First-principles data

According to B3LYP-D4/C-PCM, the first transition state in the aqueous cleavage of the Si-O bond of Si(OH)F2-OSi(OH)3 (a cluster model of SiO2) by two HF (3 further explicit waters, etchant at 1 mol/L, its parts already together, associative path; at this point: Si-F forms) has a Si–O_LG distance (LG: leaving group) of 1.605 Å, a magnitude of the imaginary frequency ν‡ of 201 1/cm, a length of the forming Si–F bond of 2.234 Å and an entering group–reaction centre–leaving group angle of 84 °.
According to B3LYP-D4/C-PCM, the second transition state in the aqueous cleavage of the Si-O bond of Si(CH3)(OH)2-OSiH3 (a cluster model of a low-k organosilicate) by water (helped by acetic acid) (3 further explicit waters, etchant at 1 mol/L, associative path; at this point: Si-O breaks and 2 H transfers) has a Si–O_LG distance (LG: leaving group) of 1.937 Å and a magnitude of the imaginary frequency ν‡ of 391 1/cm.